DFT results

Calculations on an additional cobalt atom in the amorphous GeO2 matrix (defect charge +1, E_F at mid-gap, mean over cells (lowest-energy site in each)) with PBEsol on r2SCAN geometries (remark: not checked against measurements; a learned potential made the glass) yield a solution energy relative to bulk Co of 1.38 eV and an insertion energy relative to an isolated Co atom of -4.44 eV.
Calculations on the recoil ejection of H2O from the surface of amorphous SiO2 bearing OH, reconstructed and then loaded with 1.4 HCl per square nanometre (centre-of-mass kick of 1.096 eV on H2O away from the surface along its normal, not covalently bonded, O lying 2.30 Å below the highest atom, 1.45 nm² cell, 0 K, single run) with r2SCAN molecular dynamics (remark: may be off, as the trajectory didn't conserve energy well; a learned potential made the glass) yield a spin magnetic moment within the atom-centered spheres of the H2O at 16.3 fs into the trajectory of 0.00 μ_B, a spin magnetic moment within the atom-centered spheres of the H2O at 31.3 fs into the trajectory of 0.00 μ_B, a spin magnetic moment within the atom-centered spheres of the H2O at 47.8 fs into the trajectory of 0.00 μ_B, a spin magnetic moment within the atom-centered spheres of the H2O at 65.09 fs into the trajectory of 0.00 μ_B, a spin magnetic moment within the atom-centered spheres of the H2O at 83.91 fs into the trajectory of 0.00 μ_B and a spin magnetic moment within the atom-centered spheres of the H2O at 104.91 fs into the trajectory of 0.00 μ_B.
Calculations on a copper-for-niobium substitution in B-niobium(V) oxide (C2/c) with r2SCAN with HSE06 band edges (remark: less sure for a partly filled d or f shell; the host's gap is unsure; this method missed its lab check) yield a trap level E_t − E_v (+3/+1) of 0.92 eV, a trap depth E_c − E_t (+3/+1) of 3.14 eV, a trap level E_t − E_v (+1/-2) of 1.56 eV, a trap depth E_c − E_t (+1/-2) of 2.50 eV, a trap level E_t − E_v (-2/-3) of 2.24 eV and a trap depth E_c − E_t (-2/-3) of 1.82 eV.
Calculations on the short-circuited TiN(111)/Pca2_1-HfO2(001)/TiN(111) heterostructure with each electrode terminated by its Ti plane (8 cation planes thick, rock-salt TiN strained to fit the film, abrupt single-domain model, polarization counted from cubic fluorite, with 1/2 O removed and 1/2 F added for each outermost cation at its top interface, polarized toward the top interface) with LDA on r2SCAN+rVV10 geometries (remark: not checked against measurements) yield an out-of-plane electric field E_z inside the film (negative if antiparallel to P) of -0.4 MV/cm.
Calculations on the reaction CH3* + H* → CH2* + H2(g) (elimination from an adsorbed fragment; the group's H leaves with the other site's H) at two bonded surface atoms (Si-CH3 and C-H) on otherwise H-covered 4H-SiC(11-20) (1.07 nm² cell) with HSE06-D3(BJ)//r2SCAN+rVV10 (remark: not checked against measurements) yield a reaction energy to the separated products, at the best site found of 3.40 eV.
With DFT-r2SCAN, we obtain for interstitial H (charge -1) in non-crystalline Ga-Zn oxide of metal composition Ga:Zn = 5:1 (remark: not checked against measurements; a learned potential made the glass; with the core hole its sign may differ; some sites include a lasting rearrangement of the glass; most sites probably have a lower form) a 1σ dispersion of the initial-state O 1s binding energy shift among 32 sites, averaged per site over O within 4 Å of the defect, relative to the same atoms without the defect of 0.11 eV.
Calculations on the reaction Co(EtCp)2* → Co(cyclo[C(CHCH3)CHCHCHCH])(EtCp)* + H* on Co/Si-terminated CoSi2(110) with harmonic transition-state theory on optB88-vdW//rev-vdW-DF2 (remark: the same calculation in rev-vdW-DF2 missed its lab check on barriers) yield a log₁₀ of the forward rate constant k_f (s⁻¹) at 200 °C of 2.7, a log₁₀ of the forward rate constant k_f (s⁻¹) at 300 °C of 4.4, a log₁₀ of the forward rate constant k_f (s⁻¹) at 400 °C of 5.6, a base-10 logarithm of the per-site reverse rate constant in s⁻¹ at 300 °C and unit coverages of 7.5 and a reactive sticking coefficient at 300 °C (log10) of 0.0.
Calculations on a chromium interstitial in NbSi2 (niobium disilicide) (P6222) with DFT-r2SCAN (remark: not checked against measurements) yield a solution energy of Cr relative to bulk Cr of 2.96 eV.
With DFT-r2SCAN, we obtain for the recoil ejection of HfF3 from the surface of reconstruction of clean monoclinic HfO2(001) in which 2 F were then put in place of O at 2.8 per nm² (outward-normal kick to the whole HfF3 group incl. shared ligands, 4 Hf-O and 3 F-Hf bonds to the surface, Hf 1.60 Å below the highest atom, 1.06 nm² cell, 0 K) a mean Bader charge ⟨q_O⟩ of its bonding partners before the recoil of -1.31 e.
With transition-state theory with Eckart tunneling on ωB97M-V//ωB97X-D3(BJ), we obtain for the homogeneous gas-phase protolytic reaction between TaF3I2 and HI producing TaF2I3 and HF (remark: this method missed its lab check on rates) a log10 k at 100 °C (high-pressure limit, k in cm³ molecule⁻¹ s⁻¹) of -20.6, a log10 k at 200 °C (high-pressure limit, k in cm³ molecule⁻¹ s⁻¹) of -19.2, a log10 k at 300 °C (high-pressure limit, k in cm³ molecule⁻¹ s⁻¹) of -18.3 and a log10 k at 400 °C (high-pressure limit, k in cm³ molecule⁻¹ s⁻¹) of -17.6.
With optB88-vdW//rev-vdW-DF2, we obtain for the reaction Cu(hfac)(cod)(g) + 2 Al(C2H5)3(g) → CuAl2(s) + cod(g) + 3/5 CHCCHCCF2(g) + 6 C2H4(g) + 2 CO(g) + 1/2 H2(g) + 24/5 HF(g) (cod: 1,5-cyclooctadiene, hfac: hexafluoroacetylacetonate) (remark: this method missed its lab check, putting depositions too far uphill) an electronic contribution to the reaction energy of 7.44 eV, a free energy change of the reaction at 200 °C, 1 bar of each gas of -1.76 eV, a free energy change of the reaction at 300 °C, 1 bar of each gas of -3.50 eV and a free energy change of the reaction at 400 °C, 1 bar of each gas of -5.22 eV.
With DD-r2SCAN, we obtain for a silicon-for-yttrium substitution in C-type yttria (6-coordinate Y site, mean Y–O bond length 2.28 Å, spin-only moments 0 μB (charge -1) and 1 μB (charge -2), charge -2 in a higher-lying local minimum) (remark: it has rearranged away from the named sites; from an extrapolated curve; such values missed their lab check) a Franck–Condon shift d_FC in charge state -2, from the geometry of charge state -1 of 1.15 eV and a Huang–Rhys factor S for relaxation in charge state -2 from the geometry of charge state -1 of 31.
With DD-PBE0 on HSE06 geometries, we obtain for a molybdenum–aluminum defect pair (Mo_{In}–Al_{In}) in bixbyite indium(III) oxide (charge +2, spin 1/2, on the In site with 6 O at a mean 2.18 Å and the In site with 6 O at a mean 2.19 Å, about C1 symmetry, nucleus: In with 6 O at 2.15 to 2.42 Å, 3.43 Å from the atom with the most spin) (remark: rough, as it's sensitive to the k-mesh; the isotropic part lacks core polarization) an isotropic part of the ¹¹⁵In hyperfine interaction of 46.0 MHz and a ¹¹⁵In anisotropic HF coupling A_aniso (A∥ = A_iso + 2A_aniso) of 0.92 MHz.
With DFT-r2SCAN, we obtain for near-interface Hf_Al in an a-HfO2/a-Al2O3 stack (layer: amorphous Al2O3, distance from interface 1: 5.1 Å, bonded atoms: 5 O) (remark: one site in one model; shallow levels aren't counted) a most stable charge state over the full E_F range of the a-HfO2 bandgap of 1 e.
Calculations on Sc-W co-doped Pbcn Hf0.5Zr0.5O2 (12.5 cat.% Sc, 6.25 cat.% W) (0 GPa, Hf13Zr13Sc4W2O64 quasirandom supercell, single configuration) with HSE06 on r2SCAN+rVV10 geometries (remark: not checked against measurements) yield a total energy difference with respect to the polar Pca2_1 polymorph of -18.3 meV per formula unit.
With r2SCAN on r2SCAN+rVV10 geometries, we obtain for a C atom (in C4H10Ga; bonded to 2 H, C and Ga; one of 2 alike) of reacted GaEt3 (split into C4H10ClGa (with Cl from the slab, on Cl) and C2H5 (on Ge)) on (2×1)-reconstructed Si0.5Ge0.5(100) with each dimer atom capped by a single Cl (surface coverage 0.82 nm⁻²) (remark: one random arrangement of the alloy; other products may be lower) an initial-state Bader charge of C (no core hole) of -0.33 e, a q_Bader(C) with the core hole (hole charge included) of -1.20 e and a core-hole-induced increase in the adsorbate's Bader electron count (overestimates CT) of 0.17.
With DFT-r2SCAN, we obtain for one additional Cl atom incorporated in an amorphous W2N matrix (mean over sampled cells, zero-point vibrations neglected) (remark: not checked against measurements; the glass itself settled at a site, which makes this unsure; a cell of the glass isn't fully settled; the settled glass's own saddles weren't calculated, which makes the barrier unsure; a most stable site has a host atom moved to another place, and a lower one may have been missed; an unconverged hop may be higher; the glass itself settled at a saddle, which makes this unsure; leaves out a cell with no converged saddle; for H in metallic glasses such barriers are mostly above the measured ones; a learned potential made the glass) a diffusion activation energy E_D of 4.01 eV.
With rev-vdW-DF2 with HSE06 band edges, we obtain for a palladium interstitial in ordered Hf0.5Zr0.5O2 (P21) (chemically ordered alloy, elemental reservoirs (Δμ_i = 0 for all species)) (remark: a lower state may be missing; not checked against measurements) a formation energy for E_F in the middle of the band gap of 5.14 eV and a preferred defect charge q with the electron chemical potential at mid-gap of 0.00 e.
Calculations on an ordered monolayer of the thiol C10H5F17S (R-SH → RS* + H*, R = 1H,1H,2H,2H-perfluorodecyl, H* on a surface anion) on bare β-Ga2O3(010) with rev-vdW-DF2 (remark: not checked against measurements; the uncoated surface has a lower, rebuilt form; a small difference, which magnifies errors) yield a reaction energy per additional molecule as coverage goes from 1.46 to 2.91 nm⁻² (negative if favourable) of -2.5 eV.
Calculations on an O atom (bonded to 3 In; 3.52 Å from the defect) at interstitial H (charge -1; as H on metal; nearest metals In at 1.7 Å, Zn at 1.8 Å, In at 2.1 Å, In at 3.3 Å and In at 3.4 Å) in non-crystalline In-Zn oxide of metal composition In:Zn = 2:1 with DFT-r2SCAN (remark: such values missed their lab check; a learned potential made the glass; usually not the lowest form at this charge) yield a ¹⁷O quadrupole coupling constant (C_Q) of 4.42 MHz and a quadrupole asymmetry parameter η of 0.25.
Calculations on the reaction O-Sn(iPr)(NMe2)2* + H2O → O-Sn(iPr)(NMe2)(OH)* + HNMe2 (co-reactant's ligand exchange; following O-H* + Sn(iPr)(NMe2)3 → O-Sn(iPr)(NMe2)2* + HNMe2; the grafted Sn is bonded to one O and one OH of the surface) on wurtzite-phase ZnO(0001) ALD starting surface with 5.6 bridging hydroxyls (OH) per nm² (cell cross-section 1.08 nm² parallel to the surface) with rev-vdW-DF2//r2SCAN+rVV10 (remark: not checked against measurements; the polar slab has an unscreened field) yield a pre-reaction adsorption energy, negative when bound of -1.05 eV, an overall reaction energy, from separated reactants to separated products of -0.14 eV, an overall reaction energy at the best site found, separated reactants to separated products of -1.08 eV, a reaction energy to the adsorbed product state, referenced to the separated reactants, before desorption of -0.94 eV and a desorption energy of the volatile product of 0.80 eV.
With rev-vdW-DF2 on r2SCAN+rVV10 geometries, we obtain for one H atom on freestanding graphene with an SW defect (remark: r2SCAN+rVV10 missed the one such barrier measured; bonds of the sheet break open; partly strain, at r2SCAN+rVV10's lattice constant) an energy at the translocation transition state referenced to the gas-phase atom of 1.11 eV, a through-sheet TS energy relative to ½ H2 of 3.53 eV and a TS energy for passing through the layer relative to the pristine-layer adatom of 2.06 eV.
Calculations on COH* → CO* + H* on Pt(111) with RPBE//rev-vdW-DF2 yield an E_a from the adsorbed reactant of 1.01 eV.
Calculations on vacancy-mediated migration of osmium in TaSi2 (tantalum disilicide) (P6222) (occupying the Ta lattice site, associated with a missing Ta atom) with PBEsol on r2SCAN geometries (remark: not checked against measurements; an upper bound; activation energies built on it missed their lab check) yield an activation energy for migration in three dimensions of 5.90 eV and a highest saddle-point energy for solute jumps, relative to the most stable solute–vacancy pair of 4.74 eV.
With HSE06 ΔSCF on r2SCAN+rVV10 geometries, we obtain for a surface Ti atom (bonded to 6 O; 1.5 Å below the adsorbate-free surface's top heavy atom) beside intact adsorbed MoF6 on OH-terminated anatase TiO2(001) (4.7 terminal OH nm⁻²) (surface coverage 0.78 nm⁻²) (remark: its lab check passed, but had no case like this; the real surface's full reconstruction is left out; its calibration, in a metal, may not carry over; at best metastable, as a reacted form is lower; less sure for a transition metal in a compound) a binding energy E_b of the titanium 2p3/2 level with respect to the vacuum level of the surface without adsorbates (calibrated to one measured line) of 463.75 eV.
Calculations on an ordered alloy with In on 1 of 16 Cu sites in Cu (Fm-3m) (neutral Cu15In cell of symmetry Im-3m, in tension along [110], other stresses relaxed) with DFT-r2SCAN yield a [001] lateral strain at a longitudinal tensile strain of 1% of -0.9 %, a [001] lateral strain at a longitudinal tensile strain of 2.5% of -2.3 %, a [001] lateral strain at a longitudinal tensile strain of 5% of -4.7 %, a [001] lateral strain at a longitudinal tensile strain of 6.2% of -6.2 %, a [001] lateral strain at a longitudinal tensile strain of 7.5% of -7.7 % and a [001] lateral strain at a longitudinal tensile strain of 10% of -11.5 %.
With r2SCAN-D4//ωB97X-D3(BJ), we obtain for the formation of the PH3⁺/Cr(CO)5⁻ ion pair in electron collisions with free Cr(CO)5(PH3) molecules (remark: not checked against measurements) a thermodynamic energy threshold E_thr at 0 K of 8.80 eV.
Calculations on a titanium–oxygen defect pair (Ti_{Al}–O_{N}) in AlN (aluminum nitride) (charge -1, spin 3/2, about C1 symmetry, nucleus: Al with 3 N at 1.90 to 1.95 Å and 1 O at 1.91 Å, 2.85 Å from the atom with the most spin) with DFT-HSE06 yield a quadrupole coupling constant C_Q(²⁷Al) of 6.06 MHz, a η of 0.38, a ∫(ρ↑ − ρ↓) dV over the atom's Voronoi cell of 0.212 electrons, a N_s↑ − N_s↓ in the atom's PAW sphere of 0.014 electrons, a l = 1 component of the spin population in the atom's PAW sphere of 0.032 electrons and a d-orbital spin population in the atom's PAW sphere of 0.019 electrons.
Calculations on the initially bare SrO-terminated tetragonal SrTiO3(001) surface with 2 F in place of each of 5.0 O per nm² (simulation cell with a 1.21 nm² cross-section parallel to the surface) with r2SCAN+rVV10 (remark: a rebuilt layer, which a real surface needn't reach) yield a mean Bader charge before modification of surface Ti bonded to 1 F of the added atoms of 2.32 e, a Q_Bader (mean, after modification) of surface Ti bonded to 1 added F of 2.32 e, a mean interatomic distance, prior to modification, along the Ti–O back bonds that stay intact, for surface Ti binding 1 added F of 1.957 Å and a mean Ti–O back-bond length after modification, intact back bonds of surface Ti bonded to 1 added F of 1.929 Å.
With rev-vdW-DF2, we obtain for the transition state for diffusion of F into the Mo(111) surface (1.9 F atoms/nm², between its most stable site on the surface and that up to 2.15 Å deep) a maximum displacement of the host atoms of 2.33 Å and a deformation energy E_def of the host lattice of 3.93 eV.
Calculations on the reaction N-SiH(NMe2)2* + N → N-SiH(NMe2)(NMeCH2)* + NH (hydrogen abstraction by a radical; following N-H* + SiH(NMe2)3 → N-SiH(NMe2)2* + HNMe2; the grafted Si is bonded to one NH of the surface) on β-Si3N4(0001) with 6.0 NH2 and 6.0 NH per nm² (1.50 nm² cell) with r2SCAN+rVV10 (remark: not checked against measurements) yield a ΔE‡ relative to the adsorbed reactants of 0.48 eV, an energy of the transition state with respect to the infinitely separated reactants of 0.29 eV, a ΔE‡_rev (adsorbed products → TS) of 0.29 eV and an overall energy barrier including desorption (largest rise from any state to a subsequent one) of 0.58 eV.
With ωB97X-D3(BJ), we obtain for the homogeneous gas-phase protolytic reaction between SiBr4 and H2O2 producing SiBr3OOH and HBr an entropy of activation at 298 K and 1 bar (singlet pathway, from separated reactants) of -155.9 J/(mol K) and a ΔE_ZPE (singlet TS minus separated reactants) of -5.8 kJ/mol.